[DFT (r2SCAN)] MgHf₃P₄ [Pm3̄m] (remark: doubtful): enthalpy of formation = -1.23 eV/atom
[r2SCAN+rVV10] Ru₂Pt [P6̄2m]: enthalpy of formation = 0.06 eV/atom
[DFT-LDA] Mg₂Pb₃S₅ [R3̄m]: enthalpy of formation = -0.93 eV/atom
[OFR2] NbTaW₂Si₂ [Fmm2]: enthalpy of formation = -0.34 eV/atom
[r2SCAN+rVV10] VAu₅ [P4/mmm] (remark: not the ground state; doubtful: it includes the strain energy of another functional's geometry): enthalpy of formation = -0.01 eV/atom
[SevenNet-l3i5 (machine-learned potential)] TiRuAl₄ [Amm2]: enthalpy of formation = -0.49 eV/atom
[r2SCAN+D3(BJ)] MoWNb2S4Se4 [Pmm2]: enthalpy of formation = -0.99 eV/atom
[LAK] Ba3In2O5Se [P4/mmm] (remark: doubtful: it includes the strain energy of another functional's geometry): enthalpy of formation = -2.40 eV/atom
[DFT (PBEsol)] Cd₂Mg₅O₇ [R3m]: enthalpy of formation = -2.14 eV/atom
[DFT-LDA] Sc₂O₂Te [P3̄m1] (remark: doubtful: it includes the strain energy of another functional's geometry): enthalpy of formation = -3.00 eV/atom
[DFT (r2SCAN)] CuPt₂Zn [I4̄m2]: enthalpy of formation = -0.30 eV/atom
[DFT (PBEsol)] In₇P₂As₃Sb₂ [R3m]: enthalpy of formation = -0.13 eV/atom
[MACE-MPA-0 (machine-learned potential)] BaEu₅Ca₂Mg₄ [I4/mmm]: enthalpy of formation = -0.03 eV/atom
[revTPSS] Li₂ThGeS₄ [P2/m] (remark: doubtful: it includes the strain energy of another functional's geometry): enthalpy of formation = -1.32 eV/atom
[DFT-LDA] ZB gallium(III) arsenide: enthalpy of formation = -0.32 eV/atom [expt.: formation enthalpy = -71 kJ/mol (298 K)]
[DFT (PBEsol)] ZnIn₂SiO₆ [R3]: enthalpy of formation = -1.89 eV/atom